Relaxed structures from a DFT study of interstitial C at the 30° Shockley partial in Ge (Fd-3m)

They can include metastable forms and reference structures, such as a clean host or a free molecule. Learned potentials proposed many of the starting structures, and made any amorphous part.

The defect in the dipole's cell (CGe576), relaxed in r2SCAN:
577
Lattice="21.4749 -19.7064 0.976 20.3655 19.7064 -0.8394 0 0 16.0607" pbc="T T T"
Ge 12.51 9.416 -0.345
Ge 28.769 10.257 -0.263
Ge 17.225 6.143 -0.165
Ge 26.497 6.961 -0.168
Ge 19.523 9.418 -0.154
Ge 26.471 9.412 -0.187
Ge 14.849 10.23 -0.228
Ge 14.871 12.7 -0.213
Ge 17.281 3.686 -0.092
Ge 24.253 3.685 -0.061
Ge 24.191 6.139 -0.124
Ge 19.546 6.959 -0.132
Ge 21.842 10.235 -0.144
Ge 21.847 12.694 -0.12
Ge 17.21 13.517 -0.137
Ge 24.163 13.515 -0.142
Ge 17.266 15.982 -0.06
Ge 24.199 15.972 -0.08
Ge 21.949 2.86 -0.043
Ge 19.608 16.811 -0.036
Ge 19.753 -0.416 0.092
Ge 15.201 0.405 0.076
Ge 22.054 0.404 0.075
Ge 12.936 -0.428 0.157
Ge 12.969 -2.898 0.29
Ge 26.897 -2.868 0.27
Ge 29.292 -6.998 0.416
Ge 31.548 -3.706 0.418
Ge 10.744 -6.297 0.469
Ge 31.618 -6.173 0.51
Ge 10.738 -3.892 0.463
Ge 8.407 -7.018 0.593
Ge 33.929 -3.085 0.646
Ge 6.136 -2.892 0.703
Ge 34.364 -0.735 0.715
Ge 6.201 -0.408 0.876
Ge 3.944 0.428 0.973
Ge 41.277 -0.422 1.117
Ge 38.99 0.426 1.161
Ge 4.23 2.886 1.203
Ge 6.6 3.684 1.282
Ge 6.644 6.15 1.368
Ge 34.551 3.738 1.555
Ge 34.582 6.187 1.555
Ge 8.994 6.932 1.579
Ge 11.339 10.259 1.634
Ge 13.712 6.133 1.744
Ge 29.962 7.013 1.703
Ge 29.943 9.453 1.712
Ge 9.599 -0.651 1.796
Ge 11.436 2.809 1.753
Ge 32.247 2.967 1.833
Ge 13.756 3.668 1.832
Ge 27.672 6.151 1.828
Ge 16.04 6.957 1.824
Ge 16.026 9.421 1.795
Ge 18.355 10.238 1.848
Ge 25.313 10.228 1.828
Ge 25.31 12.678 1.846
Ge 18.463 2.862 1.941
Ge 25.429 2.864 1.947
Ge 27.724 3.695 1.896
Ge 20.715 6.137 1.886
Ge 23.028 6.955 1.882
Ge 23.002 9.41 1.861
Ge 18.367 12.7 1.872
Ge 20.694 13.52 1.894
Ge 25.569 0.407 2.038
Ge 20.775 3.68 1.95
Ge 20.741 15.98 1.964
Ge 23.067 16.807 1.951
Ge 16.292 -0.419 2.136
Ge 23.266 -0.418 2.07
Ge 30.194 -0.414 2.086
Ge 11.75 0.383 2.136
Ge 18.592 0.408 2.096
Ge 18.758 -16.804 2.202
Ge 21.083 -15.981 2.176
Ge 21.071 -3.689 2.211
Ge 16.423 -2.874 2.228
Ge 23.384 -2.873 2.217
Ge 21.136 -13.521 2.254
Ge 16.52 -12.686 2.315
Ge 23.463 -12.708 2.265
Ge 16.521 -10.235 2.339
Ge 23.478 -10.246 2.298
Ge 18.834 -9.417 2.297
Ge 25.806 -9.437 2.344
Ge 18.812 -6.962 2.283
Ge 25.795 -6.973 2.324
Ge 21.126 -6.145 2.27
Ge 14.129 -3.708 2.295
Ge 28.086 -3.69 2.319
C 34.015 0.066 2.304
Ge 14.172 -6.161 2.352
Ge 28.123 -6.157 2.402
Ge 9.579 -3.007 2.436
Ge 30.413 -2.852 2.401
Ge 30.485 -10.29 2.508
Ge 11.895 -9.454 2.471
Ge 11.881 -7.016 2.488
Ge 32.823 -6.963 2.562
Ge 7.251 -6.214 2.617
Ge 35.161 -6.139 2.74
Ge 7.273 -3.775 2.655
Ge 32.265 0.672 2.747
Ge 35.167 -3.651 2.769
Ge 7.576 0.375 2.799
Ge 37.534 -2.854 2.89
Ge 2.828 -0.427 2.973
Ge 0.546 0.421 3.03
Ge 37.699 -0.374 3.096
Ge 7.801 2.822 3.271
Ge 35.475 0.63 3.413
Ge 35.712 3.05 3.569
Ge 10.175 6.077 3.623
Ge 33.432 7.016 3.588
Ge 10.173 3.581 3.686
Ge 31.089 6.317 3.736
Ge 12.511 6.935 3.722
Ge 12.511 9.419 3.671
Ge 28.787 10.242 3.748
Ge 31.093 3.916 3.773
Ge 17.22 6.137 3.849
Ge 26.509 6.967 3.84
Ge 26.479 9.419 3.825
Ge 14.844 10.252 3.78
Ge 14.854 12.731 3.79
Ge 14.953 2.853 3.884
Ge 28.88 2.884 3.908
Ge 17.276 3.677 3.925
Ge 24.26 3.682 3.949
Ge 24.203 6.138 3.887
Ge 19.542 6.956 3.882
Ge 19.524 9.416 3.857
Ge 21.844 10.236 3.868
Ge 21.855 12.695 3.889
Ge 17.194 13.541 3.866
Ge 24.175 13.515 3.868
Ge 17.223 16.011 3.928
Ge 24.22 15.974 3.927
Ge 28.933 0.405 4.033
Ge 21.957 2.861 3.968
Ge 19.573 16.819 3.971
Ge 19.802 -0.414 4.092
Ge 26.659 -0.414 4.098
Ge 15.079 0.401 4.124
Ge 22.102 0.407 4.073
Ge 22.218 -16.813 4.172
Ge 24.558 -15.985 4.194
Ge 17.661 -15.92 4.249
Ge 17.596 -3.692 4.235
Ge 24.563 -3.693 4.249
Ge 19.9 -2.868 4.207
Ge 12.771 -0.455 4.233
Ge 17.686 -13.477 4.306
Ge 24.617 -13.524 4.276
Ge 19.998 -12.674 4.272
Ge 26.958 -12.716 4.341
Ge 20 -10.222 4.303
Ge 22.318 -9.415 4.303
Ge 15.345 -6.966 4.348
Ge 22.295 -6.96 4.288
Ge 24.616 -6.151 4.315
Ge 17.651 -6.145 4.292
Ge 12.971 -2.901 4.311
Ge 26.878 -2.866 4.288
Ge 13.068 -10.258 4.444
Ge 26.983 -10.246 4.366
Ge 15.367 -9.415 4.359
Ge 29.33 -6.951 4.439
Ge 29.323 -9.435 4.487
Ge 10.698 -6.169 4.491
Ge 31.668 -6.095 4.536
Ge 10.682 -3.707 4.493
Ge 31.68 -3.597 4.476
Ge 8.405 -7.017 4.606
Ge 6.181 -2.924 4.706
Ge 34.055 -2.788 4.814
Ge 6.4 -0.459 4.819
Ge 4.098 0.408 4.931
Ge 41.167 -0.412 5.129
Ge 38.863 0.436 5.168
Ge 32.249 0.715 5.233
Ge 4.254 2.877 5.203
Ge 6.616 3.678 5.275
Ge 34.401 -0.372 5.377
Ge 6.656 6.148 5.372
Ge 34.566 3.871 5.577
Ge 34.58 6.287 5.606
Ge 9.002 6.936 5.588
Ge 11.344 10.268 5.649
Ge 32.271 3.085 5.726
Ge 11.407 2.79 5.783
Ge 13.703 6.121 5.762
Ge 27.663 6.159 5.85
Ge 16.034 6.953 5.834
Ge 29.947 7.04 5.777
Ge 16.023 9.421 5.798
Ge 29.937 9.472 5.76
Ge 25.313 10.224 5.842
Ge 13.74 3.65 5.851
Ge 27.706 3.703 5.903
Ge 20.719 6.136 5.895
Ge 23.031 6.953 5.89
Ge 23.002 9.408 5.871
Ge 18.353 10.24 5.853
Ge 18.367 12.705 5.868
Ge 25.307 12.673 5.864
Ge 20.697 13.521 5.898
Ge 23.073 16.81 5.948
Ge 30.204 -0.362 6.031
Ge 18.469 2.86 5.95
Ge 25.416 2.868 5.972
Ge 20.779 3.68 5.961
Ge 20.743 15.982 5.956
Ge 16.33 -0.42 6.102
Ge 23.233 -0.416 6.118
Ge 18.621 0.407 6.077
Ge 25.524 0.412 6.1
Ge 18.751 -16.803 6.227
Ge 21.079 -15.979 6.197
Ge 21.068 -3.686 6.231
Ge 16.427 -2.875 6.234
Ge 23.379 -2.87 6.236
Ge 21.132 -13.518 6.27
Ge 16.534 -12.656 6.334
Ge 23.459 -12.7 6.284
Ge 23.479 -10.238 6.314
Ge 18.841 -9.404 6.317
Ge 18.813 -6.953 6.305
Ge 25.802 -6.961 6.339
Ge 21.125 -6.14 6.29
Ge 14.135 -3.71 6.316
Ge 28.098 -3.665 6.333
Ge 11.581 0.356 6.258
Ge 16.529 -10.212 6.361
Ge 25.81 -9.426 6.362
Ge 14.177 -6.163 6.361
Ge 28.133 -6.136 6.415
Ge 30.427 -2.804 6.407
Ge 30.492 -10.284 6.522
Ge 11.895 -9.457 6.459
Ge 11.885 -7.021 6.45
Ge 32.835 -6.952 6.582
Ge 7.246 -6.221 6.638
Ge 9.549 -3 6.584
Ge 7.253 -3.786 6.701
Ge 35.176 -6.145 6.775
Ge 35.209 -3.668 6.833
Ge 37.571 -2.869 6.943
Ge 2.878 -0.421 6.91
Ge 7.403 0.413 6.915
Ge 0.584 0.421 6.97
Ge 37.744 -0.398 7.212
Ge 9.536 -0.647 7.254
Ge 7.767 2.845 7.301
Ge 35.456 0.48 7.416
Ge 35.66 2.946 7.526
Ge 10.168 6.082 7.64
Ge 33.417 7.06 7.631
Ge 10.156 3.588 7.706
Ge 12.507 6.934 7.737
Ge 12.515 9.417 7.682
Ge 31.136 3.767 7.787
Ge 31.121 6.216 7.756
Ge 26.471 9.415 7.843
Ge 14.853 10.234 7.794
Ge 28.767 10.264 7.772
Ge 14.878 12.706 7.802
Ge 14.969 2.851 7.895
Ge 28.864 2.908 7.919
Ge 17.284 3.682 7.934
Ge 17.229 6.139 7.856
Ge 24.19 6.141 7.906
Ge 19.549 6.958 7.892
Ge 26.495 6.964 7.861
Ge 19.525 9.418 7.866
Ge 21.845 10.234 7.88
Ge 21.849 12.693 7.899
Ge 17.217 13.519 7.881
Ge 24.165 13.513 7.882
Ge 17.278 15.981 7.947
Ge 24.199 15.971 7.939
Ge 29.032 0.456 8.029
Ge 21.946 2.862 7.988
Ge 24.248 3.687 7.969
Ge 19.619 16.81 7.987
Ge 19.753 -0.413 8.123
Ge 26.741 -0.407 8.1
Ge 15.205 0.403 8.106
Ge 22.052 0.406 8.104
Ge 22.234 -16.816 8.176
Ge 24.573 -15.989 8.196
Ge 19.89 -2.867 8.225
Ge 12.939 -0.429 8.187
Ge 17.619 -15.964 8.261
Ge 17.664 -13.507 8.325
Ge 24.625 -13.527 8.282
Ge 19.983 -12.694 8.289
Ge 26.965 -12.724 8.35
Ge 19.995 -10.236 8.318
Ge 22.315 -9.42 8.319
Ge 22.297 -6.961 8.303
Ge 17.64 -6.14 8.311
Ge 24.619 -6.147 8.33
Ge 17.587 -3.686 8.254
Ge 24.566 -3.688 8.263
Ge 12.97 -2.899 8.32
Ge 26.887 -2.862 8.303
Ge 26.986 -10.252 8.378
Ge 15.36 -9.412 8.381
Ge 15.334 -6.964 8.369
Ge 13.043 -10.21 8.479
Ge 29.323 -9.436 8.499
Ge 29.326 -6.951 8.452
Ge 10.746 -6.3 8.5
Ge 31.661 -6.094 8.548
Ge 10.74 -3.894 8.493
Ge 31.664 -3.597 8.49
Ge 8.406 -7.013 8.625
Ge 6.137 -2.895 8.726
Ge 34.038 -2.825 8.857
Ge 6.207 -0.41 8.887
Ge 3.954 0.43 8.975
Ge 41.308 -0.425 9.119
Ge 39.03 0.424 9.164
Ge 4.235 2.886 9.227
Ge 6.603 3.685 9.308
Ge 34.254 -0.38 9.382
Ge 6.648 6.152 9.396
Ge 34.563 3.79 9.573
Ge 34.582 6.227 9.601
Ge 8.997 6.935 9.607
Ge 11.346 10.261 9.66
Ge 9.597 -0.652 9.822
Ge 11.436 2.807 9.782
Ge 32.261 3.019 9.81
Ge 13.714 6.129 9.77
Ge 16.046 6.945 9.845
Ge 29.946 7.039 9.756
Ge 16.036 9.404 9.808
Ge 29.935 9.472 9.758
Ge 13.757 3.665 9.86
Ge 27.708 3.71 9.931
Ge 20.715 6.139 9.915
Ge 27.662 6.164 9.865
Ge 23.028 6.957 9.913
Ge 23 9.412 9.89
Ge 18.361 10.23 9.87
Ge 25.312 10.23 9.859
Ge 18.379 12.69 9.888
Ge 25.308 12.68 9.875
Ge 20.704 13.513 9.918
Ge 18.463 2.864 9.971
Ge 25.418 2.87 9.983
Ge 20.775 3.682 9.982
Ge 20.757 15.971 9.983
Ge 23.08 16.805 9.974
Ge 23.249 -0.415 10.111
Ge 30.095 -0.389 10.095
Ge 18.595 0.41 10.129
Ge 25.544 0.414 10.085
Ge 18.772 -16.811 10.227
Ge 21.093 -15.981 10.202
Ge 21.066 -3.688 10.242
Ge 23.376 -2.87 10.247
Ge 16.294 -0.416 10.169
Ge 11.748 0.382 10.165
Ge 21.14 -13.522 10.281
Ge 23.466 -12.706 10.295
Ge 23.48 -10.245 10.328
Ge 18.836 -9.413 10.329
Ge 18.811 -6.959 10.314
Ge 21.124 -6.143 10.301
Ge 14.129 -3.704 10.328
Ge 16.423 -2.871 10.26
Ge 16.526 -12.676 10.351
Ge 16.524 -10.227 10.374
Ge 25.809 -9.433 10.374
Ge 25.796 -6.969 10.353
Ge 14.171 -6.156 10.386
Ge 28.125 -6.149 10.431
Ge 28.083 -3.682 10.351
Ge 30.405 -2.823 10.426
Ge 32.247 0.652 10.416
Ge 30.492 -10.285 10.536
Ge 11.889 -9.441 10.518
Ge 11.878 -7.006 10.528
Ge 9.577 -3.007 10.465
Ge 32.842 -6.959 10.586
Ge 7.25 -6.212 10.65
Ge 7.27 -3.774 10.685
Ge 35.193 -6.175 10.776
Ge 35.245 -3.706 10.83
Ge 7.569 0.373 10.825
Ge 37.613 -2.899 10.941
Ge 2.869 -0.43 10.98
Ge 0.603 0.419 11.024
Ge 37.914 -0.439 11.154
Ge 35.661 0.404 11.259
Ge 7.799 2.819 11.299
Ge 35.706 2.887 11.51
Ge 33.431 7.014 11.634
Ge 10.171 3.577 11.714
Ge 10.174 6.071 11.65
Ge 12.511 6.926 11.749
Ge 12.514 9.407 11.695
Ge 31.107 3.885 11.79
Ge 31.093 6.295 11.763
Ge 14.859 10.204 11.8
Ge 28.782 10.249 11.792
Ge 14.889 12.663 11.8
Ge 14.952 2.854 11.915
Ge 28.876 2.892 11.932
Ge 17.22 6.138 11.88
Ge 24.199 6.142 11.923
Ge 19.542 6.956 11.913
Ge 26.503 6.972 11.879
Ge 19.523 9.416 11.889
Ge 26.474 9.423 11.861
Ge 21.843 10.236 11.9
Ge 21.855 12.695 11.921
Ge 17.219 13.499 11.898
Ge 24.174 13.515 11.901
Ge 21.954 2.864 12.003
Ge 17.275 3.678 11.956
Ge 24.257 3.685 11.987
Ge 17.279 15.959 11.965
Ge 24.221 15.974 11.959
Ge 19.616 16.802 12.004
Ge 19.8 -0.412 12.13
Ge 26.653 -0.414 12.136
Ge 22.099 0.409 12.117
Ge 28.921 0.421 12.079
Ge 22.229 -16.815 12.197
Ge 24.565 -15.986 12.222
Ge 19.898 -2.867 12.24
Ge 15.077 0.402 12.155
Ge 17.641 -15.977 12.263
Ge 17.672 -13.519 12.334
Ge 24.621 -13.525 12.304
Ge 19.987 -12.699 12.3
Ge 19.991 -10.241 12.331
Ge 22.311 -9.426 12.332
Ge 22.289 -6.968 12.317
Ge 24.61 -6.156 12.343
Ge 17.65 -6.145 12.324
Ge 17.595 -3.692 12.268
Ge 24.553 -3.697 12.276
Ge 12.969 -2.899 12.343
Ge 26.865 -2.867 12.313
Ge 12.768 -0.453 12.265
Ge 26.96 -12.718 12.37
Ge 26.984 -10.249 12.395
Ge 15.366 -9.415 12.392
Ge 15.344 -6.966 12.38
Ge 13.067 -10.26 12.486
Ge 29.323 -9.44 12.514
Ge 29.33 -6.957 12.463
Ge 10.693 -6.161 12.528
Ge 10.678 -3.701 12.527
Ge 31.686 -3.613 12.487
Ge 8.4 -7.011 12.645
Ge 31.67 -6.108 12.553
Ge 6.181 -2.923 12.739
Ge 34.088 -2.875 12.833
Ge 6.399 -0.457 12.854
Ge 4.097 0.406 12.967
Ge 32.346 0.626 12.991
Ge 41.309 -0.435 13.143
Ge 34.5 -0.445 13.214
Ge 39.057 0.42 13.171
Ge 4.253 2.874 13.235
Ge 6.614 3.674 13.305
Ge 6.654 6.142 13.401
Ge 34.599 3.754 13.558
Ge 34.597 6.2 13.611
Ge 9 6.927 13.616
Ge 32.302 2.976 13.694
Ge 11.342 10.249 13.673
Ge 11.404 2.791 13.814
Ge 13.701 6.12 13.793
Ge 29.957 7.013 13.81
Ge 16.026 9.412 13.837
Ge 29.942 9.453 13.792
Ge 13.738 3.65 13.883
Ge 27.715 3.702 13.937
Ge 20.716 6.138 13.93
Ge 27.664 6.157 13.884
Ge 16.034 6.947 13.87
Ge 23.028 6.956 13.926
Ge 22.998 9.41 13.906
Ge 18.355 10.231 13.893
Ge 25.309 10.227 13.877
Ge 18.373 12.694 13.915
Ge 25.303 12.676 13.9
Ge 20.701 13.517 13.937
Ge 30.294 -0.373 14.001
Ge 18.467 2.863 13.985
Ge 25.423 2.866 14.005
Ge 20.777 3.682 13.996
Ge 20.755 15.976 14.003
Ge 23.081 16.809 13.988
Ge 16.326 -0.42 14.134
Ge 18.616 0.41 14.111
Ge 25.542 0.41 14.148
Ge 18.768 -16.816 14.248
Ge 21.088 -15.981 14.223
Ge 23.245 -0.417 14.158
Ge 21.136 -13.523 14.298
Ge 23.461 -12.703 14.313
Ge 23.477 -10.243 14.343
Ge 18.837 -9.416 14.345
Ge 18.811 -6.962 14.334
Ge 21.124 -6.146 14.32
Ge 14.133 -3.71 14.347
Ge 21.068 -3.689 14.261
Ge 28.081 -3.678 14.347
Ge 16.426 -2.875 14.266
Ge 23.379 -2.872 14.268
Ge 11.575 0.357 14.29
Ge 16.532 -12.681 14.357
Ge 16.525 -10.231 14.387
Ge 25.807 -9.433 14.39
Ge 25.797 -6.968 14.365
Ge 14.176 -6.163 14.392
Ge 28.127 -6.15 14.437
Ge 30.407 -2.827 14.398
Ge 30.488 -10.296 14.549
Ge 11.894 -9.458 14.493
Ge 11.883 -7.021 14.483
Ge 32.83 -6.977 14.6
Ge 9.545 -2.995 14.618
Ge 7.241 -6.216 14.674
Ge 7.249 -3.781 14.737
Ge 35.201 -6.245 14.769
Ge 35.257 -3.802 14.795
Ge 37.606 -2.923 14.956
Ge 2.892 -0.422 14.964
Ge 0.602 0.415 15.034
Ge 7.392 0.413 14.956
Ge 37.957 -0.467 15.145
Ge 35.721 0.406 15.184
Ge 9.529 -0.644 15.292
Ge 7.763 2.845 15.334
Ge 35.671 2.871 15.554
Ge 33.435 7.014 15.636
Ge 10.153 3.587 15.738
Ge 10.165 6.08 15.672
Ge 31.178 3.679 15.804
Ge 31.149 6.151 15.769
Ge 12.504 6.933 15.769
Ge 14.967 2.852 15.927
Ge 28.885 2.887 15.942
Ge 29.137 0.442 16.05
Ge 26.812 -0.412 16.126
Ge 22.23 -16.819 16.211
Ge 24.568 -15.995 16.229
Ge 17.615 -15.985 16.282
Ge 17.662 -13.523 16.349
Ge 24.619 -13.536 16.314
Ge 19.981 -12.703 16.317
Ge 19.993 -10.243 16.347
Ge 22.313 -9.424 16.349
Ge 22.298 -6.965 16.333
Ge 17.639 -6.145 16.339
Ge 17.587 -3.69 16.283
Ge 24.572 -3.689 16.292
Ge 19.89 -2.87 16.256
Ge 26.958 -12.738 16.38
Ge 26.971 -10.271 16.408
Ge 15.36 -9.423 16.405
Ge 15.333 -6.973 16.396
Ge 24.622 -6.15 16.359
Ge 13.05 -10.243 16.494
Ge 29.304 -9.47 16.528
